Simulation summary

At the DFT (PBEsol) level, a (10-10)-oriented surface of EuHgPb (No. 186) (8.6 Å film) shows a mean distance to the closest neighbouring atom of 3.087 Å, a film thickness t from the outermost nuclear positions of 7.502 Å and a minimum interatomic distance of 2.958 Å.

According to DFT (r2SCAN), a (010)-oriented surface of Sc₃Hf₂NbN₆ (No. 12) (4.7 Å film) has a mean distance to the closest neighbouring atom of 2.164 Å, a film thickness t from the outermost nuclear positions of 3.022 Å and a minimum interatomic distance of 2.133 Å.

At the DFT (r2SCAN) level, the (110) surface of Rh4PtGa5 (P4/mmm) (8.3 Å film) shows a mean distance to the closest neighbouring atom of 2.569 Å, a film thickness t from the outermost nuclear positions of 6.497 Å and a minimum interatomic distance of 2.509 Å.

According to DFT (r2SCAN), the (110) surface of SrAuAs (I41md) (4.6 Å film) has a mean distance to the closest neighbouring atom of 2.709 Å, a film thickness t from the outermost nuclear positions of 3.551 Å and a minimum interatomic distance of 2.472 Å.

At the DFT (r2SCAN) level, a (100)-oriented surface of Sn₂HgS₃ (No. 139) (3.9 Å film) shows a mean distance to the closest neighbouring atom of 2.446 Å, a film thickness t from the outermost nuclear positions of 4.347 Å and a minimum interatomic distance of 2.372 Å.

According to DFT (r2SCAN), a (100)-oriented surface of La₂Ni₂Sn (No. 127) (11.2 Å film) has a mean distance to the closest neighbouring atom of 2.666 Å, a film thickness t from the outermost nuclear positions of 10.30 Å and a minimum interatomic distance of 2.381 Å.

According to hybrid DFT (HSE06), a (010)-oriented surface of Ca₅MgS₆ (No. 12) (17.7 Å film) has a mean distance to the closest neighbouring atom of 2.719 Å, a film thickness t from the outermost nuclear positions of 15.83 Å and a minimum interatomic distance of 2.561 Å.

According to DFT (r2SCAN), a (10-10)-oriented surface of Mg₆Pt₂Ag (No. 164) (15.9 Å film) has a mean distance to the closest neighbouring atom of 2.683 Å, a film thickness t from the outermost nuclear positions of 15.50 Å and a minimum interatomic distance of 2.563 Å.

At the DFT (r2SCAN) level, the (100) surface of Sc5Bi4Se (I4/mmm) (8.3 Å film) shows a mean distance to the closest neighbouring atom of 2.868 Å, a film thickness t from the outermost nuclear positions of 7.014 Å and a minimum interatomic distance of 2.697 Å.

At the r2SCAN+D3(BJ) level, a freestanding sheet of TaMoTe₄ (No. 31) (1 layer) shows a mean distance to the closest neighbouring atom of 2.769 Å, a vertical height h between the lowest and highest atoms of 4.250 Å, a lattice constant a of 3.346 Å and a lattice constant b of 6.510 Å.

At the DFT (r2SCAN) level, a (100)-oriented surface of Pt₂Ni (No. 139) (4.1 Å film) shows a mean distance to the closest neighbouring atom of 2.471 Å, a film thickness t from the outermost nuclear positions of 2.639 Å and a minimum interatomic distance of 2.241 Å.

According to DFT (r2SCAN), the (101) surface of La2Pd2Ge (P4/mbm) (10.6 Å film) has a mean distance to the closest neighbouring atom of 2.731 Å, a film thickness t from the outermost nuclear positions of 9.470 Å and a minimum interatomic distance of 2.546 Å.